unsupported 6-cation-layer ZrO$_{2}$ (001) slab cleaved from the monoclinic P21/c phase, unpassivated slab, 2×1 in-plane supercell, 2 Ga in place of Zr and 1 missing O per 54 Å², dopants in the second cation plane
functional: r2SCAN+rVV10
remark: not checked against measurements; the doped film is only metastable
average effective coordination number (ECN) of gallium atoms: 4.75
mean distance from Ga to its bonded neighbours: 1.917 Å
mean QTAIM charge of Ga: 1.95 e
distance between the two closest Ga atoms: 3.28 Å
minimum Ga–oxygen vacancy separation: 2.55 Å
average change in bond vectors far from the dopants: 0.05 Å